The reaction O-H* + POCl3 → O-POCl2* + HCl (first ligand exchange) on (101)-oriented alpha-cristobalite SiO2 with a silanol number of 4.9 OH/nm2 (all single silanols) (1.63 nm² cell) was studied in r2SCAN+rVV10, where its saddle-point distance R(H···Cl) of the bond formed in the reaction equals 1.80 angstrom, its saddle-point distance R(P···O) of the bond formed in the reaction equals 1.76 angstrom, its TS bond length of the scissile O-H bond equals 1.05 angstrom and its TS bond length of the scissile P-Cl bond equals 2.40 angstrom.